First-principles data

With DFT-r2SCAN, we obtain for Hf₃N₄Ti [Pm3̄m, no. 221] a Hf 5d PDOS at E_F (states/eV/Hf atom) of 0.38, a Ti 3d PDOS at E_F (states/eV/Ti atom) of 1.14 and a N 2p PDOS at E_F (states/eV/N atom) of 0.10.